DFT results

Rb₂Na₂AuBr₂Cl [P2/m] | HSE | ΔHf -1.37 eV/atom
Ti₃PtS₈ [R3̄m] | vdW-DF-C09 (remark: doubtful: it includes the strain energy of another functional's geometry) | ΔHf -1.36 eV/atom
CsRbPdC₂ [P3m1] | GGA-PBEsol | ΔHf 0.07 eV/atom
Ba₂Pd₃P₃ [Immm] | r²SCAN | ΔHf -0.95 eV/atom
CsBiH [C2/m] | GGA-PBEsol | ΔHf -0.18 eV/atom
Mg2AlVO6 [R3] | WC | ΔHf -2.80 eV/atom
VSn₂PtS₈ [P3̄m1] | SevenNet-0 (machine-learned potential) (remark: doubtful: it includes the strain energy of another functional's geometry) | ΔHf -0.43 eV/atom
LaGaSbBi [C222₁] | r²SCAN | ΔHf -0.76 eV/atom
P₁₃C₂ [R3̄m] | SCAN+rVV10 | ΔHf 0.81 eV/atom
MnFePtNi₅ [Amm2] | r²SCAN | ΔHf -0.24 eV/atom
Cu₂CdGeSe₂Te₂ [Fmm2] | r²SCAN | ΔHf -0.31 eV/atom
HfPdPtAl [F-43m] | RPA@r2SCAN | ΔHf -0.96 eV/atom
InTaO₄ [Cmc2₁] | r²SCAN | ΔHf -2.51 eV/atom
LiSc4Ir2 [R-3m] | PET-OMat-S (machine-learned potential) | ΔHf -0.70 eV/atom
UFe₅Si₃ [P4/mmm] | rev-vdW-DF2 (remark: doubtful: it includes the strain energy of another functional's geometry) | ΔHf -0.45 eV/atom
LiNbRhAl [F4̄3m] | HSE | ΔHf -0.70 eV/atom